Computed values

[r2SCAN] ZrNiAs [Pnma]: E_form = -0.96 eV/atom
[r2SCAN] hexagonal K1 S2 Ti1 [P6₃/mmc, hexagonal]: E_form = -1.59 eV/atom
[r2SCAN+rVV10] orthorhombic B1 Pd8 Pr1 [Cmmm, orthorhombic]: density ρ = 10.66 g/cc, energy relative to the most stable decomposition products = 89 meV atom⁻¹, total density of states (TDOS) at EF = 0.43 per eV per atom
[r2SCAN] orthorhombic Mg1 O4 Pr2 [Cmce, orthorhombic]: E_form = -3.38 eV/atom